Calculated properties

According to r2SCAN meta-GGA, cubic RbCsO in #216 has a density of 4.569 g/cm³, a mean distance to the nearest neighbour of 3.024 Å, a lattice constant a of 6.984 Å and a mean distance from the O site to its 8 nearest neighbours of 3.024 Å.
According to r2SCAN meta-GGA, orthorhombic ZrNbCN in #25 has a density of 7.491 g/cm³, a mean distance to the nearest neighbour of 2.247 Å, a lattice constant a of 3.153 Å, a lattice constant b of 5.430 Å, a lattice constant c of 5.442 Å and a mean distance from the Nb site to its 6 nearest neighbours of 2.238 Å.
At the r2SCAN meta-GGA level, Ni2AuAg in Fm-3m shows a density of 12.67 g/cm³, a mean distance to the nearest neighbour of 2.619 Å, a lattice constant a of 6.049 Å and a mean distance from the Ag site to its 8 nearest neighbours of 2.619 Å.
According to r2SCAN meta-GGA, hexagonal LuFrTe2 in #194 has a density of 6.920 g/cm³, a mean distance to the nearest neighbour of 3.265 Å, a lattice constant a of 4.472 Å, a lattice constant c of 18.10 Å and a mean distance from the Te site to its 3 nearest neighbours of 3.065 Å.